DFT results

Ti3V3Ga2 (space group R32)
functional: r²SCAN
V quadrupolar coupling magnitude: 4.55 MHz
highest-frequency V NQR line: 0.962 MHz
Ga-site Vzz: -0.94 ×10²¹ V/m²
ηQ(Ga): 0.00
Ga quadrupolar coupling magnitude: 3.89 MHz
highest-frequency Ga NQR line: 1.95 MHz

calcium hafnium zirconium nitride CaHf2Zr3N6 (space group C2/m)
functional: r²SCAN
interband contribution to ε2 at 0.5 eV: 109
interband contribution to ε2 at 0.75 eV: 36
interband contribution to ε2 at 1 eV: 18
interband contribution to ε2 at 1.25 eV: 8.5
interband contribution to ε2 at 1.5 eV: 5.9
interband contribution to ε2 at 2 eV: 1.9